At the MACE-MPA-0 (machine-learned potential) level, IrCoAl₂(110) (#225) (16.5 Å thick film) shows a surface formation energy of 1.94 J/m². At the PBEsol+D3(BJ) level, ordered Na₀.₇₅Li₁.₂₅O (#215) (remark: doubtful: the cell and its end members may not have kept one structure) shows a mixing energy relative to Li₂O and Na₂O in the Fm3̄m structure of 119.6 meV/atom. At the DFT (LDA) level, Cs₃CuO (#194) shows a hole effective mass (harmonic mean over directions) of 6.972 m₀ and a maximum zone-centre vibrational frequency of the computational cell of 354.9 1/cm. According to DFT (LDA), a 2D form of ordered W₀.₅Mo₀.₅O₃ (#31) (N = 2 layers) has an E_vac − E_CBM of 7.93 eV. At the PET-OMat-S (machine-learned potential) level, the (001) surface of ZrTiO4 (P2/c) (5.1 Å film) shows a surface formation energy of 0.96 J/m². According to DFT-PBE, the point defect Fe_Pt (site 1 of 5) in ordered PtS₁.₄Se₀.₆ (#156) (with 20% iron) has a D(E) averaged from about 0.4 eV below to about 0.4 eV above EF of 0.313 states/eV per atom, a spin polarization P close to the Fermi level of -45.54 %, a net spin magnetic moment per cell of 1.636 μB and a maximum local spin moment of 1.811 μB. At the DFT-PBE level, a 2D form of tungsten diselenide shows an ionization potential (IP) of 4.99 eV. At the WC level, B2 FeCo (remark: doubtful) shows a D(E) averaged from about 0.4 eV below to about 0.4 eV above EF of 0.729 states/eV per atom and a spin polarization P close to the Fermi level of -54.24 %. According to PET-OMat-S+D3(BJ) (machine-learned potential), Sn₃S₄Se₂ (#8) (remark: without LO-TO splitting) has an ω_max(Γ) of 318 1/cm. At the DFT (LDA) level, L21 TiFe₂Sn(110) (8.4 Å thick film) shows a calculated E_gap of 0.00 eV. According to r2SCAN+rVV10, a neutral Nb interstitial in NbW2MoSe8 (Pmm2) (24-atom cell) (remark: doubtful: the cells may differ in a second way, such as a distortion that only some of them made, so their differences needn't come from the stated change) has a D(E) averaged from about 0.4 eV below to about 0.4 eV above EF of 0.290 states/eV per atom. According to optB86b-vdW, the (11-20) surface of CaGaGeH (P3m1) (10.4 Å film) has an ionization potential (IP) of 4.27 eV. According to PET-MAD-S 1.6 (machine-learned potential), In₂Ga₃As₃N₂ (#5) has a Hill shear modulus of 47.37 GPa, an E_Hill of 120.3 GPa, a maximum zone-centre vibrational frequency of the computational cell of 550.6 1/cm, a mixing energy relative to In₂Ga₃As₅ and In₂Ga₃N₅ in the C2 structure of 137.9 meV/atom, a Hill-averaged Poisson ratio of 0.270 and an empirically estimated Vickers hardness of 7.153 GPa. At the HSE06@PBE level, orthorhombic zinc silicon nitride(100) (#33) (7.9 Å thick film) shows an E_vac − E_CBM of 3.08 eV. At the DFT-PBEsol level, a neutral Rh-on-Pt antisite in RhPtO4 (Cmmm) (24-atom cell) shows an average outward displacement of the defect's nearest neighbors of -0.010 angstrom and a maximum displacement of a host atom from its unrelaxed position of 0.018 angstrom. According to DFT-r2SCAN, the point defect Bi_Ge in ordered Si₁.₅Ge₀.₅C (#4) (1-in-4 replacement) has an a of 3.140 angstrom, a length of lattice vector b of 5.650 angstrom, a unit-cell edge length c of 9.226 angstrom, an average distance from the dopant site to its 4 nearest neighbors of 2.671 angstrom and a relative change in volume per atom of 1.329 %. According to DFT-PBEsol, the point defect C_N in delta′-dititanium nitride (with 10% carbon) has a D(E) averaged from about 0.4 eV below to about 0.4 eV above EF of 0.474 states/eV per atom. At the HSE06@PBE level, a 2D form of Bi₃SbTe₆ (#6) (1-layer) shows a calculated Eg (direct) of 1.578 eV. According to PET-OMAD-S+D3(BJ) (machine-learned potential), wurtzite indium phosphide(112̄0) (10.4 Å thick film) has a surface formation energy of 0.90 J/m². Experiment gives InP (F-43m) a surface energy of 0.86 J/m² (single crystal, (110) face, indentation bend fracture). At the PBE+rVV10L level, the neutral point defect V_Mo in NbMoSe₂Te₂ (#187) (24-atom supercell) shows a D(E) averaged from about 0.4 eV below to about 0.4 eV above EF of 0.667 states/eV per atom. According to DFT-PBE, the neutral point defect Zn_Pd (next to 1 Mn, 8 Pd and 4 Zn) in MnPd₄Zn (#11) (24-atom supercell) (remark: not the ground state) has an average outward displacement of the defect's nearest neighbors of -0.009 angstrom and a maximum displacement of a host atom from its unrelaxed position of 0.156 angstrom. At the DFT-PBE level, OsRuAl₄(110) (#12) (5.9 Å thick film) shows a work function Φ of 4.33 eV. At the DFT-PBE level, TaMoAs₄ (#1) shows a D(E) averaged from about 0.4 eV below to about 0.4 eV above EF of 0.429 states/eV per atom. At the DFT-PBEsol level, VNbS₄ (#65) shows a D(E) averaged from about 0.2 eV below to about 0.2 eV above EF of 0.650 states/eV per atom. At the DFT-r2SCAN level, ordered Hf₀.₅Ti₀.₅Si(010) (#11) (5.6 Å thick film) (remark: doubtful: it includes the strain energy of another functional's geometry) shows a surface formation energy of 1.91 J/m². At the DFT-r2SCAN level, NbSnS2 (P63/mmc) shows an a of 3.340 angstrom and a unit-cell edge length c of 17.41 angstrom. In experiments on it, a = 3.324, c = 17.37 Å (hexagonal, Sn-intercalated NbS2). At the PBE+D3(BJ) level, a 2D form of Sr₂CuO₂I₂ (#139) (1-layer) shows a work function Φ of 5.98 eV. According to PBE+D3(BJ), the point defect Sb_Nb in NbWO₄ (#187) (1-in-4 replacement) has a D(E) averaged from about 0.4 eV below to about 0.4 eV above EF of 0.267 states/eV per atom. According to vdW-DF, In₃Ga₂PAs₄(112̄0) (#160) (8.4 Å thick film) (remark: doubtful: it includes the strain energy of another functional's geometry) has a surface formation energy of 0.49 J/m². At the PET-OMat-S (machine-learned potential) level, CeGa₂Al₂(100) (#139) (4.2 Å thick film) shows a surface formation energy of 0.79 J/m². At the DFT-PBEsol level, ordered FeSe₀.₅Te₀.₅(112̄0) (#187) (7.8 Å thick film) shows a mean NN distance of 2.410 angstrom, a film thickness measured between the outermost atomic centers of 8.427 angstrom and a minimum interatomic distance of 2.341 angstrom. According to PBE+D3(BJ), a sheet of In3GaSe4 (P21/m) (1 layer) (remark: doubtful) has an E_vac − E_CBM of 4.41 eV.